Computed values

* In2TeS4 (space group I4/m): PET-OMat-S (machine-learned potential) K0 14 GPa
* SiTe (space group Cmc2₁): rVV10 K0 30 GPa
* PdRuGeSi (space group Pmn2₁): PBEsol K0 192 GPa
* Tl₅LaTe₄ (space group C2/m): PET-MAD-S 1.6 (machine-learned potential) K0 20 GPa